r2SCAN meta-GGA gives an In atom (bonded to 5 O at 2.09 to 2.22 Å) in amorphous InGaZnO4 (defect-free, quenched sample 4) (remark: such values missed their lab check, which had only other elements; a learned potential made the glass; the sign means little, as η is near 1) a ¹¹⁵In quadrupole coupling C_Q (eQV_zz/h) of -114 MHz and an EFG asymmetry parameter η of 0.99.